Q: What does DFT-PBE give for the (010) surface of Pt2GeSi (space group Pmc21) (18.3 Å film)?
A: The work function Φ is 4.61 eV.

Q: What does DFT-PBE give for Nb substituting for W (NbW) in a sheet of tungsten ditelluride (with 8.33% niobium)?
A: The work function Φ is 4.47 eV.

Q: What does DFT-PBE give for the (11-20) surface of RhCo<sub>4</sub>Ni<sub>2</sub> intermetallic (space group R3m) (6.4 Å thick layer)?
A: The work function Φ is 4.46 eV.

Q: What does optB88-vdW give for the (110) surface of MgIr<sub>2</sub>Si (magnesium iridium silicide) (space group Fm-3m) (4.2 Å thick layer)?
A: The work function Φ is 4.62 eV.

Task: estimate the DFT-PBE result for a neutral vacant Nb site (VNb) in a sheet of niobium diselenide (supercell size: 36 atoms).
Answer: work function Φ 5.07 eV

When Pd (fcc, Fm-3m) is measured, the work function is 5.12 eV.
Task: estimate the DFT-PBE result for the dhcp palladium(0001) surface (15.8 Å thick layer).
Answer: work function Φ 5.24 eV

Task: estimate the DFT (LDA) result for the niobium phosphide(110) surface (space group I4<sub>1</sub>md) (5.8 Å thick layer).
Answer: work function Φ 4.08 eV

Task: estimate the DFT-HSE06 result for I substituting for Se (ISe) (site 4 of 4) in a sheet of BiSb<sub>3</sub>Se<sub>4</sub>Te<sub>2</sub> (1 in every 8 substituted) (remark: doubtful).
Answer: work function Φ 4.53 eV

Q: What does DFT-PBE give for the rock-salt manganese(II) oxide(110) surface (4.7 Å thick layer) (remark: not the ground state)?
A: The work function Φ is 3.37 eV.

Q: What does PBE+D3(BJ) give for a free-standing 2D crystal of Sc<sub>2</sub>SeTe<sub>2</sub> (space group R-3m) (thickness of 3 layers)?
A: The work function Φ is 5.11 eV.

Task: estimate the vdW-DF2 result for the (110) surface of PtPdAuIn intermetallic (space group Pmm2) (7.1 Å thick layer).
Answer: work function Φ 4.85 eV

Task: estimate the DFT (LDA) result for a free-standing 2D crystal of ReSSe (space group P-3m1) (thickness of 4 layers).
Answer: work function Φ 4.51 eV

Task: estimate the DFT-PBE result for the B19 MoIr(110) surface (5.9 Å thick layer).
Answer: work function Φ 4.51 eV

Q: What does DFT-r2SCAN give for the (0001) surface of Cu3Sn (space group P63/mmc) (4.2 Å film) (remark: doubtful: the k-mesh, or the interpolation on it, may be too coarse)?
A: The work function Φ is 4.48 eV.

Q: What does DFT-PBEsol give for the (11-20) surface of TiTaCN (space group R3m) (9.2 Å film)?
A: The work function Φ is 3.68 eV.

Q: What does DFT-r2SCAN give for the (100) surface of TiNbO4 (space group Cmmm) (13.2 Å film)?
A: The work function Φ is 4.78 eV.

Task: estimate the DFT-PBEsol result for a (001) film of Co (about 9 Å thick, with Cu for the outermost Co).
Answer: work function Φ 4.66 eV

Q: What does DFT-PBE give for the (110) surface of CoPtPdNi intermetallic (space group P4mm) (3.8 Å thick layer)?
A: The work function Φ is 4.82 eV.

Q: What does PBE+D3(BJ) give for a sheet of SnCuO2 (space group P4mm) (3 layers) (remark: doubtful: the k-mesh, or the interpolation on it, may be too coarse)?
A: The work function Φ is 5.04 eV.

Q: What does DFT-PBEsol give for the (001) surface of MgCuAl2 (space group Cmcm) (7.1 Å film)?
A: The work function Φ is 4.04 eV.

Task: estimate the DFT-PBE result for the (100) surface of Li<sub>2</sub>Au<sub>5</sub> intermetallic (space group C2/m) (9.4 Å thick layer).
Answer: work function Φ 4.24 eV

Task: estimate the DFT-PBEsol result for the (10-11) surface of AuAg2 (space group P-3m1) (7.2 Å film).
Answer: work function Φ 4.84 eV

Task: estimate the DFT-PBEsol result for the (110) surface of NaBi (space group P4/mmm) (4.8 Å film) (remark: doubtful).
Answer: work function Φ 2.91 eV

Task: estimate the DFT-PBEsol result for the orthorhombic palladium monogermanide(001) surface (9.5 Å thick layer).
Answer: work function Φ 4.60 eV

Q: What does DFT-PBEsol give for the (100) surface of Mn2SiGe (space group P21) (9.1 Å film)?
A: The work function Φ is 4.36 eV.

Q: What does DFT-r2SCAN give for the (001) surface of TiTa2N3 (space group I4/mmm) (13.0 Å film)?
A: The work function Φ is 2.80 eV.

Q: What does optB88-vdW give for the (010) surface of W3Mo2 (space group Fmmm) (6.7 Å film)?
A: The work function Φ is 5.10 eV.

Q: What does DFT-PBEsol give for a (010) film of NiCu2 (about 7 Å thick)?
A: The work function Φ is 4.89 eV.

Q: What does optB88-vdW give for the (010) surface of Nb2AsP (space group Imm2) (5.1 Å film)?
A: The work function Φ is 4.64 eV.

Q: What does DFT-PBEsol give for the Cd<sub>2</sub>NF(11-20) surface (space group R-3m) (6.9 Å thick layer)?
A: The work function Φ is 4.56 eV.

Q: What does DFT-PBE give for the (100) surface of PdAg<sub>3</sub> intermetallic (space group Pnnm) (7.5 Å thick layer)?
A: The work function Φ is 4.64 eV.

Task: estimate the DFT-r2SCAN result for the (0001) surface of Zr<sub>3</sub>Al intermetallic (space group P6<sub>3</sub>/mmc) (10.0 Å thick layer).
Answer: work function Φ 4.04 eV